DFT results

* orthorhombic BaAg2(011) on face-centered cubic Ag(111): r²SCAN+rVV10 work of separation 1.46 J m⁻², closest atomic contact across the interface 2.74 Å, contact potential difference Φ(BaAg2) − Φ(Ag) -2.20 eV
* face-centered cubic Pt(111) on hexagonal TaB2(0001), coincidence cell 3: r²SCAN+rVV10 work of separation 6.04 J m⁻², closest atomic contact across the interface 2.51 Å, contact potential difference Φ(Pt) − Φ(TaB2) 0.895 eV
* cubic BeSe(100) on orthorhombic HfGeTe4(010): r²SCAN+rVV10 work of separation 0.222 J m⁻², closest atomic contact across the interface 2.55 Å, interface dipole potential step ΔV 0.753 eV
* hexagonal PdTe(10-10) on cubic CsH(100): r²SCAN+rVV10 (remark: this method failed a lab check: work of separation) work of separation 0.292 J m⁻²
* In0.5625Al0.125Ga0.3125As0.4375P0.5625/InxAl1−xAs (x = 0.5) interface, coherently strained to (001)-oriented InP: HSE06 + spin-orbit coupling CBO (In0.5Al0.5As − In0.5625Al0.125Ga0.3125As0.4375P0.5625) 0.178 eV, VBO (In0.5625Al0.125Ga0.3125As0.4375P0.5625 − In0.5Al0.5As) 0.0520 eV, theoretical bandgap of In0.5625Al0.125Ga0.3125As0.4375P0.5625 1.20 eV, theoretical bandgap of In0.5Al0.5As 1.43 eV
* body-centered cubic K(110) on monoclinic Cu6Sn5(001): r²SCAN+rVV10 work of separation 1.07 J m⁻², closest atomic contact across the interface 3.12 Å, contact potential difference Φ(K) − Φ(Cu6Sn5) -2.14 eV
* tetragonal Ni3P(100) on tetragonal TiAl3(001): r²SCAN+rVV10 work of separation 3.95 J m⁻², closest atomic contact across the interface 2.25 Å, contact potential difference Φ(Ni3P) − Φ(TiAl3) 0.399 eV
* hexagonal V2AlC(0001) on D0a Cu3Al(001): r²SCAN+rVV10 work of separation 4.31 J m⁻², closest atomic contact across the interface 2.51 Å, contact potential difference Φ(V2AlC) − Φ(Cu3Al) 0.0736 eV
* orthorhombic Sr3GeO(010)/cubic MgTe2(100) stack: r²SCAN+rVV10 with HSE06 band edges VBO (Sr3GeO − MgTe2) 0.697 eV, CBO (Sr3GeO − MgTe2) -0.388 eV
* tetragonal Hf5N4 (space group I4/m): DFT-r2SCAN bulk elastic modulus 241 GPa
* vertical PtSeS/MoxW1−xTe2 (x = 0.75) heterostructure of monolayers: r²SCAN+rVV10 with HSE06 band edges (remark: this method failed a lab check: barrier for holes) VBO (Mo0.75W0.25Te2 − PtSeS) 1.57 eV
* HgGa4Sb4Te (space group R3m), (11-20) surface: r²SCAN+rVV10 ionisation energy 4.84 eV
* tetragonal ZnGeP2(100)/cubic KBr(100) stack, coincidence cell 2: r²SCAN+rVV10 with HSE06 band edges VBO (ZnGeP2 − KBr) 1.33 eV, CBO (ZnGeP2 − KBr) -2.32 eV
* cubic PbSe(111)/hexagonal ZnS(10-10) [4H polytype] stack: r²SCAN+rVV10 with HSE06 band edges VBO (PbSe − ZnS) 1.75 eV, CBO (PbSe − ZnS) -1.38 eV
* P63/mmc BN(0001) on P63/mmc MoS2(0001): r²SCAN+rVV10 work of separation 0.371 J m⁻², closest atomic contact across the interface 3.22 Å, interface dipole potential step ΔV -0.210 eV
* trigonal La2O2Se(0001) on rhombohedral KLaO2(0001): r²SCAN+rVV10 work of separation 0.257 J m⁻², closest atomic contact across the interface 2.79 Å, interface dipole potential step ΔV 0.474 eV
* Fd-3m YNi2(110) on Pnma ScAlO3(100): r²SCAN+rVV10 closest atomic contact across the interface 1.92 Å, interface dipole potential step ΔV 0.698 eV
* Im-3m Na(100) on Cmcm ZrGe2(010): r²SCAN+rVV10 work of separation 1.42 J m⁻², closest atomic contact across the interface 2.90 Å, contact potential difference Φ(Na) − Φ(ZrGe2) -2.66 eV
* Re(0001) on N-terminated ε-Fe2N-type Ta2N(11−21): r²SCAN+rVV10 work of separation 3.61 J m⁻², metal–substrate work of adhesion Wa (not exceeding 2σ_metal) 3.61 J m⁻², equilibrium contact angle 82.8 degrees, interfacial separation 1.39 Å
* Cmcm HfSi2(010) on Fm-3m TaN(100): r²SCAN+rVV10 work of separation 2.45 J m⁻², closest atomic contact across the interface 2.48 Å, contact potential difference Φ(HfSi2) − Φ(TaN) 1.31 eV
* Ir(111) on lithiophosphate-type Li3PO4(010): r²SCAN+rVV10 interfacial separation 2.40 Å
* Sn/amorphous Al2O3 gate stack: DFT-r2SCAN (remark: a learned potential made the glass) work function of the separated electrode 4.19 eV, work of separation W_sep without relaxation 0.472 J m⁻²
* Cd(0001) on In2O3(0001) (corundum type): r²SCAN+rVV10 with HSE06 band edges Schottky barrier to the conduction band -0.458 eV
* hexagonal MgTe(11-20)/cubic BN(110) stack: r²SCAN+rVV10 with HSE06 band edges VBO (MgTe − BN) 2.04 eV, CBO (MgTe − BN) -0.643 eV
* rhombohedral NaTlO2(10-14) on cubic CaO(100): r²SCAN+rVV10 work of separation 1.69 J m⁻², closest atomic contact across the interface 2.34 Å, interface dipole potential step ΔV 0.935 eV
* cubic LaAlO3(110)/cubic Ca3SnO(110) stack: r²SCAN+rVV10 with HSE06 band edges VBO (LaAlO3 − Ca3SnO) -5.40 eV, CBO (LaAlO3 − Ca3SnO) -0.776 eV
* tetragonal CuInS2(110)/cubic LuNiSb(110) stack: r²SCAN+rVV10 with HSE06 band edges VBO (CuInS2 − LuNiSb) -0.952 eV, CBO (CuInS2 − LuNiSb) -0.108 eV
* cubic ScNiSb(110) on cubic InAs(110): r²SCAN+rVV10 work of separation 1.95 J m⁻², closest atomic contact across the interface 2.40 Å, interface dipole potential step ΔV -0.217 eV
* Fm-3m Pd(100) on P-3m1 La2O2S(01-11): r²SCAN+rVV10 closest atomic contact across the interface 2.11 Å, interface dipole potential step ΔV 1.94 eV
* cubic YH2(111) on rhombohedral Ga2O3(0001): r²SCAN+rVV10 (remark: this method failed a lab check: work of separation) work of separation 1.52 J m⁻²
* cubic AlSb(110) on orthorhombic YF3(010): r²SCAN+rVV10 work of separation 0.609 J m⁻², closest atomic contact across the interface 1.76 Å, interface dipole potential step ΔV 1.33 eV
* I4/m Nb21S8(110) on R-3m Sb(01-15): r²SCAN+rVV10 work of separation 2.84 J m⁻², closest atomic contact across the interface 2.73 Å, contact potential difference Φ(Nb21S8) − Φ(Sb) -0.603 eV